DFT results

1. Ag2ScAlSTe3 (P1): MACE-MPA-0 (machine-learned potential) modulus of rigidity (Hill average) 10.00 GPa, VRH-averaged elastic modulus E 27.42 GPa, VRH Poisson's ratio 0.371, longitudinal sound speed in the polycrystalline material 3.196 km s⁻¹, isotropic aggregate V_S 1.447 km s⁻¹, Debye characteristic temperature from elastic data 155.4 K
2. Sr9Te2SeC9 (P-62m): SevenNet-l3i5 (machine-learned potential) modulus of rigidity (Hill average) 19.64 GPa, VRH-averaged elastic modulus E 51.73 GPa, C11 78.22 GPa, C12 54.19 GPa, C13 18.47 GPa, C33 88.26 GPa
3. NaScAsH (P63mc), on the lattice of NaAlAsH: MACE-MPA-0 (machine-learned potential) modulus of rigidity (Hill average) 12.45 GPa, VRH-averaged elastic modulus E 34.64 GPa, C11 66.01 GPa, C12 48.55 GPa, C13 48.05 GPa, C33 58.98 GPa
4. Ru2Sn3Pb (Fmm2): PET-OMat-S (machine-learned potential) modulus of rigidity (Hill average) 52.98 GPa, VRH-averaged elastic modulus E 136.6 GPa, VRH Poisson's ratio 0.289, longitudinal sound speed in the polycrystalline material 4.169 km s⁻¹, isotropic aggregate V_S 2.272 km s⁻¹, Debye characteristic temperature from elastic data 275.0 K